Computed values

Ga7P2AsSb4 [R3m] by DFT-PBEsol (remark: doubtful: it relaxed to a cell whose proportions differ from the given one's by over 8%) → calculated energy separation between the highest filled and lowest empty states 0.000 eV